{"formula": "beta-SiC", "case": "Zn substitutional on Si, 3C polytype, charge -1, spin 1/2, about C3v symmetry, nucleus: Si with 4 C at 1.88 to 1.89 Å, 3.43 Å from the atom with the most spin, mean of 3 alike", "xc": "HSE06 hybrid DFT", "Voronoi spin population of the atom [electrons]": -0.001, "p-orbital spin population in the atom's PAW sphere [electrons]": -0.001}
{"formula": "monoclinic HfO₂", "sg": "P2₁/c", "case": "N substitutional on O next to a Sr substitutional on Hf, charge +2, spin 1/2, on the O site with 3 Hf at a mean 2.08 Å, about C1 symmetry, nucleus: Hf with 7 O at 2.03 to 2.36 Å, 3.24 Å from the atom with the most spin", "xc": "r2SCAN on HSE06 geometries", "Voronoi spin population of the atom [electrons]": 0.011}
{"formula": "c-Si", "case": "substitutional Au dopant next to a substitutional Sb dopant, charge 0, spin 1, about C3v symmetry, nucleus: Si with 4 Si at 2.36 Å, 5.9 Å from the atom with the most spin, mean of 6 alike", "xc": "PBEsol on HSE06 geometries", "remark": "the ground state is unsure", "Voronoi spin population of the atom [electrons]": 0.034}
{"formula": "A-type La₂O₃", "case": "Zr substitutional on La next to an O vacancy, charge 0, spin 1/2, on the O site with 4 La at a mean 2.39 Å, about Cs symmetry, nucleus: La with 7 O at 2.36 to 2.69 Å, 3.99 Å from the atom with the most spin, mean of 2 alike", "xc": "HSE06 hybrid DFT", "remark": "this charge is never the stable one", "Voronoi spin population of the atom [electrons]": 0.005, "d contribution to the site's PAW-sphere spin magnetisation [electrons]": 0.003, "f-orbital spin population in the atom's PAW sphere [electrons]": 0.001}
{"formula": "HfZrO₄", "sg": "Pc", "case": "F substitutional on O next to a F substitutional on O, polar orthorhombic phase, Hf and Zr in alternate (001) planes, charge -1, spin 1/2, on the O site with 1 Hf and 2 Zr at a mean 2.11 Å and the O site with 1 Hf and 2 Zr at a mean 2.11 Å, about C1 symmetry, nucleus: F with 1 Hf at 2.11 Å and 2 Zr at 2.14 to 2.32 Å, part of the defect, 2.32 Å from the atom with the most spin", "xc": "r2SCAN on HSE06 geometries", "remark": "this charge is never the stable one", "Voronoi spin population of the atom [electrons]": 0.046}
{"formula": "wurtzite GaN", "case": "Fe substitutional on Ga next to a P substitutional on N, charge 0, spin 5/2, about C3v symmetry, nucleus: P with 3 Ga at 2.22 Å and 1 Fe at 2.25 Å, part of the defect, 2.25 Å from the atom with the most spin", "xc": "HSE06 hybrid DFT", "Voronoi spin population of the atom [electrons]": 0.183, "spin-up minus spin-down s occupation in the atom's PAW sphere [electrons]": 0.016, "p-orbital spin population in the atom's PAW sphere [electrons]": 0.094, "d contribution to the site's PAW-sphere spin magnetisation [electrons]": 0.006}